Simulation summary

At the PBE level, delafossite AgScO2 (space group R-3m) shows a magnetization M of 0.00 μB/atom.
At the r2SCAN level, LaEuO2Se (space group I4mm) shows a calculated density of 6.68 g/cm3, a ΔE vs. competing phases of 32 meV atom⁻¹, an atomisation energy per atom of 5.92 eV/atom and a density of states at the Fermi level of 0.62 per eV per atom.
According to PBE, HfB (space group R-3m) has a magnetization M of 0.00 μB/atom.
At the PBEsol level, HfMnFe (space group Imma) shows a cell volume per atom of 13.5 Å^3/atom.